First-principles data

Calculations on ordered Cd0.5Zn0.5S in P3m1 with Stillinger-Weber (force field) yield a frequency of the lowest Γ-point optical mode (negative values denote imaginary frequencies) of 98.32 cm⁻¹.
With r2SCAN+rVV10, we obtain for titanium disulphide (TiS2) in P-3m1 (in the TiSe2 lattice) a frequency of the lowest Γ-point optical mode (negative values denote imaginary frequencies) of 91.65 cm⁻¹.
With DFT-PBEsol, we obtain for Ba2PbSnO6 in Fm-3m (at 6 GPa) (remark: doubtful) a frequency of the lowest Γ-point optical mode (negative values denote imaginary frequencies) of -122.1 cm⁻¹.
With DFT-PBE, we obtain for ditantalum pentoxide (Ta2O5) in Pbam a frequency of the lowest Γ-point optical mode (negative values denote imaginary frequencies) of 51.42 cm⁻¹, a direction-averaged optical dielectric constant of 3.921 and a long-wavelength index of refraction (isotropic average) of 1.980. When Ta2O5 (phase not stated) is measured, the electronic permittivity is 4.84 (from refractive index squared) and the refractive index is 2.28 (at 400 nm).
With PET-OMAD-S+D3(BJ) (machine-learned potential), we obtain for zinc-blende copper monochloride in F-43m (ε_[110] = +4.5%, uniaxial) a frequency of the lowest Γ-point optical mode (negative values denote imaginary frequencies) of 170.9 cm⁻¹.
With EAM (force field), we obtain for 2H-metallic silver (ε = +1% along [0001], all other strain components zero) a frequency of the lowest Γ-point optical mode (negative values denote imaginary frequencies) of 59.35 cm⁻¹.
With PET-OMAD-S (machine-learned potential), we obtain for ordered InP0.5As0.5 in P-4m2 a frequency of the lowest Γ-point optical mode (negative values denote imaginary frequencies) of 46.10 cm⁻¹.
Calculations on C11b molybdenum digermanide ((001) in-plane biaxial strain of -0.5%) with DFT-PBEsol yield a frequency of the lowest Γ-point optical mode (negative values denote imaginary frequencies) of 195.8 cm⁻¹.